Simulation summary

| Compound | Space group | Case | Theory | Result |
|---|---|---|---|---|
| orthorhombic PSnTe₂Y₄ | No. 74 | - | PBEsol | density of electronic states g(E) within roughly 0.4 eV on either side of the Fermi level 0.286 states/eV per atom; polycrystalline shear modulus in the Voigt-Reuss-Hill approximation 40.82 GPa; VRH Young's modulus 102.3 GPa; VRH Poisson's ratio 0.253; longitudinal sound speed in the polycrystalline material 4.588 km s⁻¹; transverse elastic wave velocity in the polycrystal 2.639 km s⁻¹ |
| orthorhombic CMoW | No. 29 | +1.6% [001] uniaxial strain | r2SCAN | density of electronic states g(E) within roughly 0.4 eV on either side of the Fermi level 0.501 states/eV per atom; elastic strain energy 3.833 meV atom⁻¹; axial stress under uniaxial loading (tensile positive) 6.176 GPa |